| formula | space group | case | method | energy relative to the unstrained cell [meV/atom] | mean in-plane stress, positive in tension [GPa] |
|---|---|---|---|---|---|
| tetragonal Zn3SSe2 | I-4m2 | +1.6% biaxial strain in the (001) plane | PBEsol+D3 | 2.387 | 1.266 |
| trigonal ordered Mg0.25Hg0.25Zn0.5Te | P3m1 | -3% biaxial strain in the (0001) plane | PET-OMat-S (machine-learned potential) | 14.24 | -2.372 |
| cubic spinel In2CdO4 | - | +2% biaxial strain in the (110) plane, other dimensions held | DFT (PBEsol) | 10.49 | 5.808 |
| Cd3STe2 | Imm2 | -1% biaxial strain in the (001) plane | AM05 | 0.848 | -0.427 |